Simulation summary

Compound	Case	Theory	Result
neutral Y atom interacting with a neutral Pt atom in vacuum	lowest-lying electronic state obtained	scalar-relativistic r²SCAN	HOMO eigenvalue at an interatomic distance of 1.4 Å -3.05 eV; HOMO eigenvalue at an interatomic distance of 1.5 Å -3.11 eV; HOMO eigenvalue at an interatomic distance of 1.6 Å -3.17 eV; HOMO eigenvalue at an interatomic distance of 1.8 Å -3.31 eV; HOMO eigenvalue at an interatomic distance of 2 Å -3.50 eV
an isolated pair of neutral Ru and Bi atoms	lowest electronic state found	scalar-relativistic r²SCAN	HOMO eigenvalue at an interatomic distance of 0.9 Å -4.20 eV; HOMO eigenvalue at an interatomic distance of 1 Å -5.24 eV; HOMO eigenvalue at an interatomic distance of 1.1 Å -5.41 eV; HOMO eigenvalue at an interatomic distance of 1.2 Å -4.98 eV; HOMO eigenvalue at an interatomic distance of 1.3 Å -4.47 eV; HOMO eigenvalue at an interatomic distance of 1.4 Å -3.88 eV
an isolated pair of neutral Be and Zr atoms	lowest electronic state found	scalar-relativistic r²SCAN	HOMO eigenvalue at an interatomic distance of 0.8 Å -4.99 eV; HOMO eigenvalue at an interatomic distance of 0.9 Å -4.89 eV; HOMO eigenvalue at an interatomic distance of 1 Å -4.78 eV; HOMO eigenvalue at an interatomic distance of 1.1 Å -4.69 eV; HOMO eigenvalue at an interatomic distance of 1.2 Å -4.64 eV; HOMO eigenvalue at an interatomic distance of 1.3 Å -4.64 eV
neutral O atom interacting with a neutral Ni atom in vacuum	lowest-lying electronic state obtained	scalar-relativistic r²SCAN	HOMO eigenvalue at an interatomic distance of 0.125 Å -7.99 eV; HOMO eigenvalue at an interatomic distance of 0.15 Å -7.27 eV; HOMO eigenvalue at an interatomic distance of 0.2 Å -6.67 eV; HOMO eigenvalue at an interatomic distance of 0.25 Å -6.78 eV; HOMO eigenvalue at an interatomic distance of 0.3 Å -7.02 eV; HOMO eigenvalue at an interatomic distance of 0.35 Å -7.21 eV
an isolated pair of neutral Se and Zr atoms	lowest electronic state found	scalar-relativistic r²SCAN	HOMO eigenvalue at an interatomic distance of 0.7 Å -4.19 eV; HOMO eigenvalue at an interatomic distance of 0.8 Å -3.64 eV; HOMO eigenvalue at an interatomic distance of 0.9 Å -3.04 eV; HOMO eigenvalue at an interatomic distance of 1 Å -2.51 eV; HOMO eigenvalue at an interatomic distance of 1.1 Å -3.19 eV; HOMO eigenvalue at an interatomic distance of 1.2 Å -2.80 eV
an isolated pair of neutral Kr and Sb atoms	lowest electronic state found	scalar-relativistic r²SCAN	HOMO eigenvalue at an interatomic distance of 1.3 Å -3.26 eV; HOMO eigenvalue at an interatomic distance of 1.4 Å -3.29 eV; HOMO eigenvalue at an interatomic distance of 1.5 Å -3.33 eV; HOMO eigenvalue at an interatomic distance of 1.6 Å -3.38 eV; HOMO eigenvalue at an interatomic distance of 1.8 Å -3.51 eV; HOMO eigenvalue at an interatomic distance of 2 Å -3.63 eV
an isolated pair of neutral I and Ta atoms	lowest electronic state found	scalar-relativistic r²SCAN	HOMO eigenvalue at an interatomic distance of 0.9 Å -4.28 eV; HOMO eigenvalue at an interatomic distance of 1 Å -4.43 eV; HOMO eigenvalue at an interatomic distance of 1.1 Å -4.60 eV; HOMO eigenvalue at an interatomic distance of 1.2 Å -4.45 eV; HOMO eigenvalue at an interatomic distance of 1.3 Å -3.67 eV; HOMO eigenvalue at an interatomic distance of 1.4 Å -3.55 eV
neutral K atom interacting with a neutral Zn atom in vacuum	lowest-lying electronic state obtained	scalar-relativistic r²SCAN	HOMO eigenvalue at an interatomic distance of 1.1 Å -2.56 eV; HOMO eigenvalue at an interatomic distance of 1.2 Å -2.54 eV; HOMO eigenvalue at an interatomic distance of 1.3 Å -2.50 eV; HOMO eigenvalue at an interatomic distance of 1.4 Å -2.45 eV; HOMO eigenvalue at an interatomic distance of 1.5 Å -2.38 eV; HOMO eigenvalue at an interatomic distance of 1.6 Å -2.31 eV